DFT results

r²SCAN+rVV10 run on α-cristobalite SiO2(101) surface with 4.9 single silanol groups per nm², band of the bend of OH bonded to Si (mixed with the Si-O stretch of OH bonded to Si; motion of the slab's own bonds; the lower in wavenumber of 2 such; one mode per cell) at the reacting site before the step Zn-O-H* + Hf(NMe2)4 → Zn-O-Hf(NMe2)3* + HNMe2 (earlier: ZnMe2 binds at O-H and loses Me as CH4, then H2O replaces the grafted group's Me with OH, releasing CH4), 1.6 nm² cell (remark: such values missed their lab check in r2SCAN+rVV10) finished: harmonic wavenumber = 979 cm⁻¹
r²SCAN+rVV10 run on clean (2 × 1) Si(001) surface, band of the bend of OH bonded to Ge (one mode per cell) at the reacting site after the step H2O(g) → OH* + H* (at neighbouring atoms of two dimers in one row (bare Ge and bare Ge)), 2.4 nm² cell (remark: the product may have lower forms) finished: harmonic wavenumber = 912 cm⁻¹, harmonic wavenumber after deuteration (H → D) = 682 cm⁻¹